Calculated properties

HfZrO2Se2 (Pmm2), under 8 GPa by MACE-MPA-0 (machine-learned potential) → V/N 18.7 Å^3/atom